orthoferrite FeYbO$_{3}$ (Pnma) by DFT (LDA) => local spin moment on Yb 0.57 μB, local spin moment on Fe 1.11 μB